## a free-standing (001) film of 6 cation layers cut from antipolar orthorhombic (Pbca) HfO2, indexed on a 10.0 × 5.2 × 5.0 Å cell, bare, doped with 2 N for O and 1 O vacancy per 52 Å² cell, dopants in the middle layers
r2SCAN on r2SCAN+rVV10 geometries results
remark: not checked against measurements; includes a rearrangement of a face
solution energy (taking up NH3 and giving off H2O): 3.220 eV per N
magnitude of the change on doping in the vacuum-level step: 2.31 eV